Relaxed structures from a DFT study of SiH3 adsorbed on Si-terminated tetragonal MoSi2(112) precovered with 1.8 C6H6 per nm²

They can include metastable forms and reference structures, such as a clean host or a free molecule. Learned potentials proposed many of the starting structures, and made any amorphous part.

A slab (C18H21Mo32Si81), relaxed in rev-vdW-DF2 with the first 64 atoms held:
152
Lattice="12.8556 0 0 -0.0108 12.8556 0 0 0 25" pbc="T T F"
Si 0.033 0.033 6
Si 6.461 0.033 6
Si 3.244 3.247 6
Si 9.672 3.247 6
Si 0.028 6.461 6
Si 6.456 6.461 6
Si 3.239 9.675 6
Si 9.667 9.675 6
Si 4.03 0.817 6.673
Si 10.458 0.817 6.673
Si 0.814 4.031 6.673
Si 7.242 4.031 6.673
Si 4.025 7.245 6.673
Si 10.453 7.245 6.673
Si 0.808 10.459 6.673
Si 7.236 10.459 6.673
Mo 1.63 1.631 7.321
Mo 8.058 1.631 7.321
Mo 4.841 4.845 7.321
Mo 11.269 4.845 7.321
Mo 1.624 8.059 7.321
Mo 8.052 8.059 7.321
Mo 4.836 11.273 7.321
Mo 11.263 11.273 7.321
Si 5.657 2.445 7.968
Si 12.085 2.445 7.968
Si 2.44 5.659 7.968
Si 8.868 5.659 7.968
Si 5.652 8.873 7.968
Si 12.079 8.873 7.968
Si 2.435 12.087 7.968
Si 8.863 12.087 7.968
Si 0.015 0.015 8.641
Si 6.443 0.015 8.641
Si 3.226 3.229 8.641
Si 9.654 3.229 8.641
Si 0.01 6.443 8.641
Si 6.438 6.443 8.641
Si 3.221 9.657 8.641
Si 9.649 9.657 8.641
Mo 4.042 0.829 9.289
Mo 10.47 0.829 9.289
Mo 0.826 4.043 9.289
Mo 7.253 4.043 9.289
Mo 4.037 7.257 9.289
Mo 10.465 7.257 9.289
Mo 0.82 10.471 9.289
Mo 7.248 10.471 9.289
Si 1.642 1.643 9.937
Si 8.069 1.643 9.937
Si 4.853 4.857 9.937
Si 11.281 4.857 9.937
Si 1.636 8.071 9.937
Si 8.064 8.071 9.937
Si 4.847 11.285 9.937
Si 11.275 11.285 9.937
Si 5.639 2.427 10.609
Si 12.066 2.427 10.609
Si 2.422 5.641 10.609
Si 8.85 5.641 10.609
Si 5.633 8.855 10.609
Si 12.061 8.855 10.609
Si 2.417 12.069 10.609
Si 8.845 12.069 10.609
Mo 0.018 0.018 11.229
Mo 6.443 0.028 11.232
Mo 0.009 6.446 11.23
Mo 3.23 3.226 11.272
Mo 9.65 3.228 11.254
Mo 6.436 6.442 11.254
Mo 3.218 9.653 11.26
Mo 9.644 9.65 11.262
Si 7.226 4.034 11.848
Si 4.017 0.821 11.874
Si 10.452 0.818 11.872
Si 0.813 4.021 11.876
Si 4.021 7.243 11.881
Si 10.443 7.25 11.872
Si 0.814 10.45 11.877
Si 7.243 10.449 11.876
Si 1.644 1.643 12.744
Si 8.08 1.629 12.702
Si 1.63 8.072 12.722
Si 11.276 11.284 12.75
Si 4.825 4.857 12.764
Si 11.278 4.868 12.754
Si 8.055 8.064 12.782
Si 4.854 11.286 12.757
Mo 12.054 2.409 13.128
Mo 2.393 5.639 13.133
Mo 12.05 8.844 13.135
Mo 5.625 8.858 13.132
Mo 2.4 12.055 13.135
Mo 8.832 12.059 13.134
Mo 5.623 2.405 13.17
Mo 8.836 5.623 13.156
Si 0.09 0.092 13.811
Si 6.52 0.08 13.814
Si 0.077 6.528 13.819
Si 6.443 6.496 13.844
Si 9.735 3.211 13.866
Si 3.238 3.268 13.88
Si 3.24 9.702 13.874
Si 9.67 9.69 13.875
Si 7.311 3.891 14.288
Si 4.114 0.571 14.486
Si 10.553 0.589 14.479
Si 0.556 4.135 14.48
Si 10.526 7.088 14.469
Si 3.941 7.272 14.463
Si 0.584 10.551 14.486
Si 7.035 10.556 14.489
C 4.553 0.213 16.433
C 10.991 0.243 16.436
C 0.126 4.55 16.425
C 10.943 6.69 16.413
C 0.214 11.008 16.437
C 6.676 11.027 16.434
C 12.425 0.549 16.636
C 5.979 0.555 16.635
C 11.531 4.281 16.634
C 10.601 5.259 16.635
C 12.383 6.957 16.642
C 0.52 12.443 16.635
C 6.951 12.472 16.625
H 6.241 1.61 16.75
C 0.461 5.971 16.656
C 5.249 10.696 16.686
C 11.634 10.709 16.683
C 4.272 11.626 16.681
C 10.68 11.663 16.684
H 7.988 12.794 16.74
H 12.722 1.593 16.753
H 11.218 3.247 16.792
H 9.548 5.009 16.785
H 1.509 6.23 16.82
Si 4.22 6.964 16.79
H 12.706 7.991 16.785
H 1.564 12.74 16.753
H 5 9.652 16.878
H 11.346 9.671 16.858
H 3.24 11.317 16.862
H 9.641 11.377 16.858
H 3.875 0.882 16.991
H 10.326 0.922 16.997
H 0.776 3.866 16.997
H 10.285 7.373 16.977
H 0.891 10.345 17.005
H 7.365 10.379 17.003
H 4.007 5.519 17.129
H 5.591 7.352 17.258
H 3.23 7.763 17.591

A slab (C18H21Mo32Si81), relaxed in rev-vdW-DF2 with the first 64 atoms held:
152
Lattice="12.8556 0 0 -0.0108 12.8556 0 0 0 25" pbc="T T F"
Si 0.033 0.033 6
Si 6.461 0.033 6
Si 3.244 3.247 6
Si 9.672 3.247 6
Si 0.028 6.461 6
Si 6.456 6.461 6
Si 3.239 9.675 6
Si 9.667 9.675 6
Si 4.03 0.817 6.673
Si 10.458 0.817 6.673
Si 0.814 4.031 6.673
Si 7.242 4.031 6.673
Si 4.025 7.245 6.673
Si 10.453 7.245 6.673
Si 0.808 10.459 6.673
Si 7.236 10.459 6.673
Mo 1.63 1.631 7.321
Mo 8.058 1.631 7.321
Mo 4.841 4.845 7.321
Mo 11.269 4.845 7.321
Mo 1.624 8.059 7.321
Mo 8.052 8.059 7.321
Mo 4.836 11.273 7.321
Mo 11.263 11.273 7.321
Si 5.657 2.445 7.968
Si 12.085 2.445 7.968
Si 2.44 5.659 7.968
Si 8.868 5.659 7.968
Si 5.652 8.873 7.968
Si 12.079 8.873 7.968
Si 2.435 12.087 7.968
Si 8.863 12.087 7.968
Si 0.015 0.015 8.641
Si 6.443 0.015 8.641
Si 3.226 3.229 8.641
Si 9.654 3.229 8.641
Si 0.01 6.443 8.641
Si 6.438 6.443 8.641
Si 3.221 9.657 8.641
Si 9.649 9.657 8.641
Mo 4.042 0.829 9.289
Mo 10.47 0.829 9.289
Mo 0.826 4.043 9.289
Mo 7.253 4.043 9.289
Mo 4.037 7.257 9.289
Mo 10.465 7.257 9.289
Mo 0.82 10.471 9.289
Mo 7.248 10.471 9.289
Si 1.642 1.643 9.937
Si 8.069 1.643 9.937
Si 4.853 4.857 9.937
Si 11.281 4.857 9.937
Si 1.636 8.071 9.937
Si 8.064 8.071 9.937
Si 4.847 11.285 9.937
Si 11.275 11.285 9.937
Si 5.639 2.427 10.609
Si 12.066 2.427 10.609
Si 2.422 5.641 10.609
Si 8.85 5.641 10.609
Si 5.633 8.855 10.609
Si 12.061 8.855 10.609
Si 2.417 12.069 10.609
Si 8.845 12.069 10.609
Mo 0.027 0.018 11.235
Mo 6.445 0.022 11.249
Mo 0.011 6.447 11.232
Mo 3.231 3.228 11.268
Mo 9.65 3.226 11.257
Mo 6.437 6.45 11.258
Mo 3.226 9.663 11.267
Mo 9.647 9.654 11.257
Si 4.034 0.796 11.842
Si 7.229 4.033 11.829
Si 7.226 10.461 11.847
Si 10.451 0.819 11.867
Si 0.812 4.029 11.874
Si 4.023 7.234 11.88
Si 10.448 7.248 11.869
Si 0.81 10.454 11.869
Si 1.624 1.655 12.696
Si 11.275 4.862 12.744
Si 1.632 8.074 12.712
Si 11.274 11.29 12.746
Si 8.067 1.614 12.755
Si 4.831 4.852 12.77
Si 8.065 8.046 12.751
Si 4.839 11.274 12.761
Mo 12.054 2.41 13.13
Mo 2.393 5.64 13.138
Mo 12.054 8.841 13.132
Mo 5.619 2.406 13.159
Mo 8.841 5.621 13.158
Mo 5.624 8.841 13.157
Mo 8.839 12.047 13.155
Mo 2.39 12.053 13.174
Si 6.456 0.03 13.85
Si 0.077 0.095 13.817
Si 0.082 6.531 13.824
Si 9.723 3.206 13.869
Si 3.195 3.313 13.883
Si 6.43 6.477 13.855
Si 9.72 9.642 13.872
Si 3.215 9.688 13.865
Si 3.858 0.9 14.295
Si 7.282 3.922 14.258
Si 7.283 10.34 14.297
Si 10.558 0.604 14.479
Si 0.52 4.148 14.482
Si 10.545 7.051 14.472
Si 3.853 7.322 14.482
Si 0.526 10.557 14.494
C 10.979 0.25 16.432
C 0.125 4.538 16.436
C 10.951 6.678 16.424
C 0.159 10.981 16.441
C 12.42 0.529 16.648
C 11.532 4.269 16.652
C 10.605 5.249 16.652
C 0.466 5.956 16.677
C 12.391 6.944 16.661
C 11.571 10.704 16.679
C 10.636 11.675 16.678
C 0.495 12.406 16.658
H 12.733 1.569 16.773
H 11.22 3.234 16.81
H 9.55 5.003 16.802
H 1.515 6.209 16.842
Si 4.13 7.383 16.826
H 12.713 7.978 16.808
H 9.587 11.414 16.842
H 1.548 12.67 16.783
H 11.268 9.669 16.851
H 10.324 0.938 16.993
H 0.779 3.845 16.993
H 10.29 7.365 16.979
H 0.825 10.299 16.998
H 7.845 0.286 17.096
C 7.002 0.969 17.218
H 5.396 8.075 17.226
H 5.513 12.246 17.175
C 5.699 0.466 17.26
C 7.223 2.343 17.329
H 8.243 2.736 17.306
C 4.618 1.342 17.414
H 4.153 5.997 17.404
H 3.601 0.946 17.478
C 4.84 2.718 17.524
C 6.141 3.219 17.48
H 2.986 8.106 17.48
H 3.996 3.403 17.643
H 6.313 4.294 17.571

A slab (C18H21Mo32Si81), relaxed in rev-vdW-DF2 with the first 64 atoms held:
152
Lattice="12.8556 0 0 -0.0108 12.8556 0 0 0 25" pbc="T T F"
Si 0.033 0.033 6
Si 6.461 0.033 6
Si 3.244 3.247 6
Si 9.672 3.247 6
Si 0.028 6.461 6
Si 6.456 6.461 6
Si 3.239 9.675 6
Si 9.667 9.675 6
Si 4.03 0.817 6.673
Si 10.458 0.817 6.673
Si 0.814 4.031 6.673
Si 7.242 4.031 6.673
Si 4.025 7.245 6.673
Si 10.453 7.245 6.673
Si 0.808 10.459 6.673
Si 7.236 10.459 6.673
Mo 1.63 1.631 7.321
Mo 8.058 1.631 7.321
Mo 4.841 4.845 7.321
Mo 11.269 4.845 7.321
Mo 1.624 8.059 7.321
Mo 8.052 8.059 7.321
Mo 4.836 11.273 7.321
Mo 11.263 11.273 7.321
Si 5.657 2.445 7.968
Si 12.085 2.445 7.968
Si 2.44 5.659 7.968
Si 8.868 5.659 7.968
Si 5.652 8.873 7.968
Si 12.079 8.873 7.968
Si 2.435 12.087 7.968
Si 8.863 12.087 7.968
Si 0.015 0.015 8.641
Si 6.443 0.015 8.641
Si 3.226 3.229 8.641
Si 9.654 3.229 8.641
Si 0.01 6.443 8.641
Si 6.438 6.443 8.641
Si 3.221 9.657 8.641
Si 9.649 9.657 8.641
Mo 4.042 0.829 9.289
Mo 10.47 0.829 9.289
Mo 0.826 4.043 9.289
Mo 7.253 4.043 9.289
Mo 4.037 7.257 9.289
Mo 10.465 7.257 9.289
Mo 0.82 10.471 9.289
Mo 7.248 10.471 9.289
Si 1.642 1.643 9.937
Si 8.069 1.643 9.937
Si 4.853 4.857 9.937
Si 11.281 4.857 9.937
Si 1.636 8.071 9.937
Si 8.064 8.071 9.937
Si 4.847 11.285 9.937
Si 11.275 11.285 9.937
Si 5.639 2.427 10.609
Si 12.066 2.427 10.609
Si 2.422 5.641 10.609
Si 8.85 5.641 10.609
Si 5.633 8.855 10.609
Si 12.061 8.855 10.609
Si 2.417 12.069 10.609
Si 8.845 12.069 10.609
Mo 0.014 6.448 11.237
Mo 6.446 6.456 11.237
Mo 6.463 0.012 11.273
Mo 12.851 0.018 11.256
Mo 3.228 3.225 11.261
Mo 9.65 3.224 11.257
Mo 3.235 9.64 11.252
Mo 9.648 9.674 11.292
Si 10.431 0.841 11.83
Si 4.033 0.808 11.862
Si 0.826 4.022 11.873
Si 7.244 4.017 11.875
Si 4.017 7.238 11.871
Si 10.469 7.251 11.89
Si 0.807 10.441 11.889
Si 7.188 10.483 11.865
Si 8.084 8.011 12.639
Si 1.636 1.641 12.747
Si 11.293 4.853 12.748
Si 1.648 8.053 12.693
Si 11.277 11.257 12.684
Si 8.051 1.653 12.768
Si 4.863 4.85 12.757
Si 4.825 11.272 12.802
Mo 5.62 2.421 13.148
Mo 12.061 2.429 13.139
Mo 2.409 5.619 13.135
Mo 8.841 5.625 13.132
Mo 2.403 12.056 13.06
Mo 5.603 8.803 13.175
Mo 12.077 8.842 13.175
Mo 8.823 12.067 13.251
Si 6.389 0.071 13.85
Si 0.117 6.513 13.833
Si 6.534 6.489 13.826
Si 3.234 3.262 13.879
Si 9.668 3.262 13.869
Si 9.81 9.638 13.924
Si 3.261 9.673 13.854
Si 0.129 12.85 13.852
Si 10.683 0.64 14.282
Si 7.477 9.974 14.264
Si 3.82 0.811 14.448
Si 0.623 4.103 14.486
Si 7.071 4.097 14.48
Si 4.15 6.911 14.494
Si 10.605 6.894 14.499
Si 0.961 10.375 14.54
Si 8.821 12.658 15.676
H 10.37 0.573 15.955
H 8.113 0.966 16.301
C 3.429 0.314 16.383
C 0.277 4.526 16.443
C 6.71 4.514 16.434
C 4.568 6.538 16.444
C 10.998 6.553 16.456
C 1.428 10.963 16.461
C 1.98 0.544 16.628
C 3.799 11.748 16.604
C 5.285 4.166 16.673
C 11.708 4.178 16.689
C 4.302 5.09 16.672
C 10.728 5.106 16.69
C 0.548 5.966 16.667
C 6.975 5.956 16.662
C 5.988 6.887 16.676
C 12.418 6.9 16.682
C 2.89 10.747 16.65
H 4.861 11.519 16.731
C 1.063 12.392 16.662
H 1.646 1.573 16.785
H 5.041 3.112 16.834
H 11.459 3.125 16.848
H 3.269 4.777 16.838
H 1.585 6.284 16.795
H 8.01 6.278 16.794
H 6.242 7.941 16.817
H 12.673 7.955 16.818
H 9.061 11.66 16.779
H 9.695 4.795 16.857
H 3.231 9.728 16.859
H 0.017 12.623 16.888
H 4.064 1.006 16.964
H 0.973 3.873 16.997
H 7.404 3.857 16.985
H 3.875 7.19 17.004
H 10.304 7.214 17.002
H 0.825 10.297 17.1
